First-principles data

rhombohedral Zr6CI12 in R-3, no. 148, neutral vacant I site (Va(I)) (2-fold site), 38-atom cell, from the pure elements; WC (remark: doubtful: it includes the strain energy of another functional's geometry); defect formation enthalpy ΔHf 3.34 eV
Cd7HgS7Se in R3m, neutral Cu interstitial, 48-atom cell, from the pure elements; MS1 (remark: doubtful: it includes the strain energy of another functional's geometry); defect formation enthalpy ΔHf 1.74 eV
tetragonal MgTiPdIn in P4mm, no. 99, neutral vacant In site (Va(In)), 32-atom cell, from the pure elements; N12 (remark: doubtful: it includes the strain energy of another functional's geometry); defect formation enthalpy ΔHf 1.94 eV
rhombohedral YSc4CuS8 in R3m, no. 160, neutral vacant S site (Va(S)) (next to 4 Sc), 28-atom cell, from the pure elements; HSE06 (remark: doubtful: it includes the strain energy of another functional's geometry); defect formation enthalpy ΔHf 4.81 eV
orthorhombic Au6Ag5Ge in Immm, no. 71, neutral Ag antisite on the Au site (Ag(Au)) (next to 6 Ag, 4 Au and 2 Ge), 36-atom cell, from the pure elements; PET-OMAD-S (machine-learned potential); defect formation enthalpy ΔHf 0.05 eV
spinel CuCo2O4, neutral interstitial F (F(i)), 28-atom cell, from the pure elements; r2SCAN; defect formation enthalpy ΔHf 0.31 eV
NaSr3RuO6 in R-3c, neutral Cu interstitial, 44-atom cell, from the pure elements; MACE-MPA-0 (machine-learned potential) (remark: not the ground state); defect formation enthalpy ΔHf 2.06 eV
MgZn6O7 in R3, neutral H interstitial, 28-atom cell, from the pure elements; SCAN (remark: doubtful: it includes the strain energy of another functional's geometry); defect formation enthalpy ΔHf 1.65 eV
Mg4As3 in I-43d, neutral Mg vacancy, 56-atom cell, Mg-rich; r2SCAN; defect formation enthalpy ΔHf 2.27 eV
Na3NbSe4 in I-43m, neutral Se vacancy, 32-atom cell, from the pure elements; vdW-DF2 (remark: doubtful: it includes the strain energy of another functional's geometry); defect formation enthalpy ΔHf 3.31 eV
Cr5MnSi2 in P-4m2, neutral Si vacancy, 32-atom cell, from the pure elements; r2SCAN; defect formation enthalpy ΔHf 3.87 eV
Mg2ZrPt9 in P4/mmm, neutral Mg vacancy, 24-atom cell, from the pure elements; LDA (remark: doubtful: it includes the strain energy of another functional's geometry); defect formation enthalpy ΔHf 3.94 eV
monoclinic CaYSc2Se4 in P2/m, no. 10, neutral Y antisite on the Ca site (Y(Ca)), 32-atom cell, from the pure elements; HSE06 (remark: doubtful: it includes the strain energy of another functional's geometry); defect formation enthalpy ΔHf 0.33 eV
rhombohedral Mo2SSe2Te in R3m, no. 160, neutral vacant Te site (Va(Te)), 24-atom cell, from the pure elements; r2SCAN+rVV10; defect formation enthalpy ΔHf 2.04 eV
orthorhombic In3Al2AsSb4 in Imm2, no. 44, neutral vacant Al site (Va(Al)) (next to 2 As and 2 Sb), 30-atom cell, from the pure elements; PET-OMat-S (machine-learned potential); defect formation enthalpy ΔHf 2.58 eV
tetragonal InGa2AlSb4 in I-42m, no. 121, neutral In antisite on the Al site (In(Al)), 32-atom cell, from the pure elements; LAK (remark: doubtful: it includes the strain energy of another functional's geometry); defect formation enthalpy ΔHf 0.22 eV
Ga4N3P in R3m, neutral P vacancy, 32-atom cell, from the pure elements; r2SCAN; defect formation enthalpy ΔHf 0.76 eV
La3Y3ScSe8 in R-3m, neutral Y-on-La antisite, 30-atom cell, from the pure elements; r2SCAN; defect formation enthalpy ΔHf 0.47 eV
trigonal Hg2Zn4SeTe5 in P3m1, no. 156, neutral vacant Te site (Va(Te)) (site 1 of 5), 36-atom cell, from the pure elements; r2SCAN+D3(BJ); defect formation enthalpy ΔHf 3.24 eV
hexagonal Ba5Al5P in P-6m2, no. 187, neutral vacant Ba site (Va(Ba)) (9-fold site), 44-atom cell, from the pure elements; r2SCAN+SOC; defect formation enthalpy ΔHf 0.60 eV
tetragonal MgZr4Cu in P4/mmm, no. 123, neutral Zr antisite on the Cu site (Zr(Cu)), 24-atom cell, from the pure elements; LDA (remark: doubtful: it includes the strain energy of another functional's geometry); defect formation enthalpy ΔHf 1.21 eV
monoclinic Cd4SnGeO8 in C2/m, no. 12, neutral Ge interstitial (Ge(i)), 28-atom cell, from the pure elements; BEEF-vdW (remark: doubtful: it includes the strain energy of another functional's geometry); defect formation enthalpy ΔHf 2.31 eV
trigonal BaOsBiO6 in P312, no. 149, neutral O interstitial (O(i)), 27-atom cell, from the pure elements; HSE06 (remark: doubtful: it includes the strain energy of another functional's geometry); defect formation enthalpy ΔHf 0.45 eV
tetragonal Ni2ZnAl2 in P4/mbm, no. 127, neutral Ni antisite on the Zn site (Ni(Zn)), 30-atom cell, from the pure elements; SevenNet-l3i5 (machine-learned potential); defect formation enthalpy ΔHf 0.07 eV